Computed values

gas-phase formation of SiH₂(OH)₂ and HI from SiH₂IOH and H₂O by protonolysis by transition-state theory with Eckart tunneling on PBE0-D3(BJ)//ωB97X-D3(BJ) (remark: the same calculation in ωB97M-V missed its lab check on rates) => decadic logarithm of the reaction rate constant in cm³ per molecule per second at 100 °C in the high-pressure limit -20.3, decadic logarithm of the reaction rate constant in cm³ per molecule per second at 200 °C in the high-pressure limit -18.9, decadic logarithm of the reaction rate constant in cm³ per molecule per second at 300 °C in the high-pressure limit -18.0, decadic logarithm of the reaction rate constant in cm³ per molecule per second at 400 °C in the high-pressure limit -17.3
clean (111)-oriented Cu₂O surface, C atom (in C3H7Cl2Si; bonded to 2 H, C and Si) of reacted Si(nPr)Cl3 (split into C3H7Cl2Si (on Cu and O) and Cl (on Cu)), coverage 0.81 per nm² by r2SCAN ΔSCF on r2SCAN+rVV10 geometries (remark: its lab check passed, but had no case like this; another termination may be more stable; the surface is metastable, as it has a lower form; includes a rearrangement of the slab; other products may be lower) => C 1s binding energy (referenced to the vacuum level of the adsorbate-free surface, calibrated to one measured line) 290.02 eV
cubic Y₂O₃ (Ia3̄), Hf–Al defect pair (Hf(Y)–Al(Y)), charge -1, C1 symmetry, local vibrational mode: the highest of 2 found about its light atoms, mainly a stretch of O-Al by HSE06 at r2SCAN's lattice (remark: its lab check passed, but had no case like this) => ω_harm 735 cm^-1
hexagonal La₂O₃, Mn incorporated on the La sublattice (Mn(La)), charge 0, spin 2, about C1 symmetry, nucleus: O with 1 Mn at 1.89 Å and 3 La at 2.41 to 2.53 Å, 1.89 Å from the atom with the most spin, mean of 2 alike by PBEsol on HSE06 geometries => isotropic hyperfine interaction with the oxygen-17 nucleus -0.12 MHz, axial component of the ¹⁷O hyperfine tensor, (A∥ − A_iso)/2 2.31 MHz, ¹⁷O nuclear quadrupole coupling e²Qq/h -2.57 MHz, site spin magnetisation (Voronoi-cell integration) 0.074 electrons